Within MACE-MPA-0 (machine-learned potential), NbSi (Cmmm, orthorhombic) is found to have a lowest zone-center optical phonon frequency (negative if imaginary) of -101.5 cm⁻¹. Zn2SSe (P3m1) (+1% biaxial strain in the (0001) plane) was studied in DFT-PBE, where its lowest zone-center optical phonon frequency (negative if imaginary) equals 60.98 cm⁻¹, its mean electronic dielectric constant ε<sub>∞</sub> equals 6.525 and its n<sub>∞</sub> (orientational average) equals 2.554. greenockite (CdS) (biaxial ε<sub>∥</sub> = +2%, (0001) plane) was studied in CHGNet 0.3.0+D3(BJ) (machine-learned potential), where its lowest zone-center optical phonon frequency (negative if imaginary) equals 37.95 cm⁻¹. WPt<sub>3</sub> (I4/mmm, tetragonal) (biaxial ε<sub>∥</sub> = -1.5%, (001) plane) was studied in DFT-PBE, where its lowest zone-center optical phonon frequency (negative if imaginary) equals 106.3 cm⁻¹. Within PET-OMat-S (machine-learned potential), AlNb2AsS4 (P-3m1) is found to have a lowest zone-center optical phonon frequency (negative if imaginary) of 34.43 cm⁻¹. CuAu-ordered In<sub>0.5</sub>Ga<sub>0.5</sub>Sb (-2.4% [100] uniaxial strain) was studied in DFT-PBEsol, where its lowest zone-center optical phonon frequency (negative if imaginary) equals 39.81 cm⁻¹. Within DFT-PBE, ordered Mg<sub>0.5</sub>Zn<sub>0.5</sub>Br<sub>2</sub> (Cmmm, orthorhombic) is found to have a lowest zone-center optical phonon frequency (negative if imaginary) of -49.37 cm⁻¹ and a mean electronic dielectric constant ε<sub>∞</sub> of 4.066. Zn<sub>4</sub>SbB<sub>3</sub>O<sub>10</sub> (Cm, monoclinic) was studied in MACE-MPA-0 (machine-learned potential), where its lowest zone-center optical phonon frequency (negative if imaginary) equals 38.52 cm⁻¹. Within DFT-r2SCAN, ordered Ge<sub>0.5</sub>Si<sub>0.5</sub>O<sub>2</sub> (Cmmm, orthorhombic) (+4.5% shear, axes [001] and [010]) is found to have a lowest zone-center optical phonon frequency (negative if imaginary) of 193.5 cm⁻¹, a mean electronic dielectric constant ε<sub>∞</sub> of 3.614 and a n<sub>∞</sub> (orientational average) of 1.901. AuScSe2 (P3m1) (-1.2% biaxial strain in the (11-20) plane) was studied in DFT-PBEsol, where its lowest zone-center optical phonon frequency (negative if imaginary) equals 65.79 cm⁻¹. Within vdW-DF-cx, AlCu (P4/mmm) (+2.25% biaxial strain in the (001) plane) is found to have a lowest zone-center optical phonon frequency (negative if imaginary) of 231.6 cm⁻¹. HgS (P63mc) was studied in WC, where its lowest zone-center optical phonon frequency (negative if imaginary) equals 18.48 cm⁻¹.